Calculated properties

[HSE06] interstitial H near the interface of Al2O3 on cation-terminated In0.5Ga0.5As(001), 0.1 Å into the amorphous Al2O3 from interface 1, the upper cation-terminated (001) face of In0.5Ga0.5As against Al2O3, bonded to 1 O at charge +1, bonded to 1 O at charge -1 (remark: one site in one model; its depth differs with its charge): net spin moment (charge state +1) = 0.00 μB, length of the H atom's shortest bond, to O (charge state +1) = 0.994 Å, intrinsic atomic orbital (IAO) charge of the H atom (charge state +1) = 0.37 e